First-principles data

Q: What does r2SCAN give for monoclinic Y6N5 (C2/m)?
A: The mean Bader basin volume (Y) is 14.7 Å³ and the mean Bader basin volume (N) is 16.6 Å³.

Q: What does r2SCAN give for rhombohedral AlAgSiO4 (R3c)?
A: The mean Bader basin volume (Ag) is 24.2 Å³, the mean Bader basin volume (Al) is 3.5 Å³, the mean Bader basin volume (Si) is 2.8 Å³ and the mean Bader basin volume (O) is 17.8 Å³.

Task: estimate the r2SCAN+U result for monoclinic SrNiP2O8 (C2/m).
Answer: mean Bader basin volume (Sr) 17.3 Å³, mean Bader basin volume (Ni) 6.5 Å³, mean Bader basin volume (P) 2.9 Å³ and mean Bader basin volume (O) 14.1 Å³

Task: estimate the r2SCAN result for Pd3Cu4Au (P4/mmm).
Answer: mean Bader basin volume (Pd) 15.7 Å³, mean Bader basin volume (Cu) 10.8 Å³ and mean Bader basin volume (Au) 17.8 Å³

Q: What does r2SCAN give for cubic Nb3CuBa4O12 (Im-3m)?
A: The mean Bader basin volume (Ba) is 21.8 Å³, the mean Bader basin volume (Cu) is 10.6 Å³, the mean Bader basin volume (Nb) is 9.0 Å³ and the mean Bader basin volume (O) is 12.9 Å³.

Task: estimate the r2SCAN result for orthorhombic Zn8NiCo2 (Immm).
Answer: mean Bader basin volume (Co) 13.2 Å³, mean Bader basin volume (Ni) 13.2 Å³ and mean Bader basin volume (Zn) 13.1 Å³

Q: What does r2SCAN give for Mg23Al30 (R-3)?
A: The mean Bader basin volume (Mg) is 7.5 Å³ and the mean Bader basin volume (Al) is 27.6 Å³.

Task: estimate the r2SCAN result for orthorhombic InLaBa2O5 (Cmc21).
Answer: mean Bader basin volume (Ba) 23.7 Å³, mean Bader basin volume (La) 18.7 Å³, mean Bader basin volume (In) 13.8 Å³ and mean Bader basin volume (O) 15.7 Å³